- ZnCs2O2 in P2_1/c, monoclinic: r²SCAN elastic tensor component C44 10.3 GPa, elastic tensor component C55 8.0 GPa, elastic tensor component C66 9.5 GPa, elastic tensor component C15 -1.7 GPa, elastic tensor component C25 -0.8 GPa, elastic tensor component C35 -2.2 GPa
- PtPdBaSb2 in I4/mmm, tetragonal: r²SCAN+rVV10 elastic tensor component C11 123 GPa, elastic tensor component C12 65.9 GPa, elastic tensor component C13 69.3 GPa, elastic tensor component C33 148 GPa, elastic tensor component C44 40.7 GPa, elastic tensor component C66 37.9 GPa
- lithium nickel fluorosulfate in P-1, triclinic: r²SCAN+U elastic tensor component C24 10.3 GPa, elastic tensor component C25 1.2 GPa, elastic tensor component C26 -13.9 GPa, elastic tensor component C34 -1.1 GPa, elastic tensor component C35 -8.3 GPa, elastic tensor component C36 -2.9 GPa
- Ag4Ba3Ge2 in C2/m, monoclinic: r²SCAN elastic tensor component C44 12.9 GPa, elastic tensor component C55 19.3 GPa, elastic tensor component C66 9.4 GPa, elastic tensor component C15 -5.2 GPa, elastic tensor component C25 -8.3 GPa, elastic tensor component C35 -4.7 GPa
- LaPd2Bi in Pmmn: r²SCAN elastic tensor component C44 0.1 GPa, elastic tensor component C55 23.6 GPa, elastic tensor component C66 22.8 GPa
- Mg3Cr4P6O24 in P-1, triclinic: r²SCAN+U elastic tensor component C44 90.4 GPa, elastic tensor component C55 65.1 GPa, elastic tensor component C66 64.2 GPa, elastic tensor component C14 -12.7 GPa, elastic tensor component C15 -14.3 GPa, elastic tensor component C16 1.8 GPa
- AuRhSr2N in P4/mmm, tetragonal: r²SCAN elastic tensor component C11 116 GPa, elastic tensor component C12 28.2 GPa, elastic tensor component C13 37.2 GPa, elastic tensor component C33 294 GPa, elastic tensor component C44 24.1 GPa, elastic tensor component C66 25.5 GPa
- YLa2SrSe4 in P2/m, monoclinic: r²SCAN+rVV10 elastic tensor component C11 119 GPa, elastic tensor component C12 35.4 GPa, elastic tensor component C13 55.0 GPa, elastic tensor component C22 118 GPa, elastic tensor component C23 56.3 GPa, elastic tensor component C33 99.4 GPa
- Ca8Pt2Cu in Cm: r²SCAN elastic tensor component C44 8.6 GPa, elastic tensor component C55 11.0 GPa, elastic tensor component C66 3.7 GPa, elastic tensor component C15 -6.5 GPa, elastic tensor component C25 -0.6 GPa, elastic tensor component C35 4.0 GPa
- Ga3AuSc2 in P3m1, trigonal: r²SCAN elastic tensor component C11 188 GPa, elastic tensor component C12 90.0 GPa, elastic tensor component C13 48.2 GPa, elastic tensor component C33 141 GPa, elastic tensor component C44 68.5 GPa, elastic tensor component C14 -4.9 GPa
- Ag3SbF12 in P-1, triclinic: r²SCAN elastic tensor component C45 1.5 GPa, elastic tensor component C46 -2.5 GPa, elastic tensor component C56 -0.7 GPa
- Na2SbB3O8 in P2_1/c, monoclinic: r²SCAN elastic tensor component C46 11.5 GPa